DFT results

Formula  Case  Functional  Remark  Total magnetic moment per atom [μB per atom]
NiFe5  (010) thin film, ≈15-Å-thick layer, film plane {110} in the underlying cubic frame  DFT (PBEsol)  not the ground state; doubtful  0.63